## Al/Pd(111) (single adatom)
GGA-PBEsol results
distance to the nearest Pd atom (at its lowest site): 2.36 Å
height above the clean surface's outermost atom (at its lowest site): 1.71 Å
Bader charge (at its lowest site): 1.28 e
magnitude of its Hirshfeld spin moment (at its lowest site): 0.00 μB
energy in the hcp hollow less that in the fcc hollow: -0.064 eV

## rhombohedral Sb2Te3 in R-3m, Y_{Sb}
r²SCAN+rVV10 results
Bader charge of the Y atom (defect charge 0): 1.81 e

## O_i in low-density a-InGaZnO4 (ρ = 4.75 g/cm³), at a site where it rests at charge 0 as a peroxide ion, with O bonded to In at 2.17 Å, In at 2.25 Å, and O bonded to Zn at 2.09 Å, In at 2.16 Å, Fermi level at the conduction band minimum, against ½O2
DD-PBE0 results
remark: a learned potential made the glass; not checked against measurements, and a related check on crystals missed; one site in one model
formation energy (charge 0): 0.45 eV

## bare TiN(100), MoCl5 adsorbed, 1.16 nm² cell
transition-state theory on optB88-vdW//r²SCAN+rVV10 results
remark: not checked against measurements
Arrhenius activation energy of molecular desorption (250 °C): 5.78 eV
log10 of the rate constant of molecular desorption in s⁻¹ (150 °C): -49.7
log10 of the rate constant of molecular desorption in s⁻¹ (250 °C): -36.6
log10 of the rate constant of molecular desorption in s⁻¹ (350 °C): -27.6
log10 of the rate constant of molecular desorption in s⁻¹ (450 °C): -21.2

## H interstitial close to the Si(001)/Si4O5N2 interface, 0.9 Å into the Si from interface 1, bonded to 1 N at charge +1, bonded to 1 Si at charge -1
TASK results
remark: one site in one model; shallow levels aren't counted; its depth differs with its charge
stable charge with the Fermi level at the VBM of Si: 1 e
stable charge with the Fermi level at the CBM of Si: -1 e

## α-quartz SiO2 in P3_221, vanadium substituting for silicon, charge -1, spin 1, about C2 symmetry, nucleus: Si with 4 O at 1.61 to 1.62 Å, 4.39 Å from the atom with the most spin, mean of 2 alike
HSE results
remark: the isotropic part lacks core polarization
isotropic ²⁹Si hyperfine coupling a: -0.17 MHz
axial ²⁹Si hyperfine coupling b (A∥ = a + 2b): -0.18 MHz

## hydrogen abstraction from N2H4* by acac*, yielding NH2NH* and Hacac*, on Mo(110), Hacac: acetylacetone (enol), acac: acetylacetonate
harmonic transition-state theory on RPBE//rev-vdW-DF2 results
remark: a lower minimum lies just before the saddle
log10 of the forward rate constant in s⁻¹ (200 °C, per site at unit coverages): 3.3
log10 of the forward rate constant in s⁻¹ (300 °C, per site at unit coverages): 4.9
log10 of the forward rate constant in s⁻¹ (400 °C, per site at unit coverages): 6.0

## distorted cubic TaN(100) without adsorbates, reacted H2O (split into OH (on Ta) and H (on N)), coverage 0.65 per nm²
r²SCAN on r²SCAN+rVV10 geometries results
remark: the thin slab distorts; the surface is metastable, as it has a lower form; other products may be lower
work function with the adsorbate: 3.33 eV

## HfF4 on unpassivated, bare Cu(111), coverage 1.14 per nm², intact
r²SCAN+rVV10 results
shortest bond from adsorbate Hf to surface Cu: 2.94 Å
shortest bond from adsorbate F to surface Cu: 2.15 Å
largest change in Hf-F bond length on adsorption: 0.106 Å

## (2×1) Si(100) with H on every dimer atom, one each, etch step (*Si)2(*SiH)SiH + Cl2(g) → (*Si)2SiHCl + *SiHCl (Cl2 breaking the Si-Si dimer bond), 1.18 nm² cell
transition-state theory on HSE06-D3(BJ)//r²SCAN+rVV10 with a CCSD(T) cluster correction results
remark: r2SCAN+rVV10 missed its lab check on barriers; a lower path may exist
log10 of the rate of crossing the barrier in s⁻¹ (from the gas at 1 Torr, per free site, 25 °C): -6.9
log10 of the rate of crossing the barrier in s⁻¹ (from the gas at 1 Torr, per free site, 250 °C): -2.6
log10 of the rate of crossing the barrier in s⁻¹ (from the gas at 1 Torr, per free site, 600 °C): -0.3
log10 of the rate constant of crossing the barrier in s⁻¹ (from the adsorbed state, 25 °C): -0.3
log10 of the rate constant of crossing the barrier in s⁻¹ (from the adsorbed state, 250 °C): 5.0

## triply charged cation [Ga(CH4N2S)(H2O)5]³⁺ in water, octahedral, singlet, ligand bound by 1 S; ligand, in any protonation state: thiourea
B3LYP-D4/C-PCM with no outer waters results
bond length from Ga to the ligand's S: 2.347 Å
shortest bond length from Ga to water: 2.027 Å
longest bond length from Ga to water: 2.049 Å

## amorphous 1:2:1 indium-gallium-zinc oxide, O atom (neighbours Ga at 1.87 Å (which has 3 O), Zn at 1.96 Å (4 O), Zn at 2.08 Å (4 O), In at 2.18 Å (6 O); 2.85 Å from the defect) at an O vacancy (charge +1; the missing O was bonded to 3 Ga; nearest metals Ga at 1.8 Å, Ga at 1.9 Å, Ga at 2.1 Å, Zn at 2.7 Å and Ga at 3.6 Å)
r²SCAN results
remark: a learned potential made the glass; this form is never the stable one in HSE06
net s spin on the atom (in its PAW sphere): 0.007 electrons
net p spin on the atom (in its PAW sphere): 0.055 electrons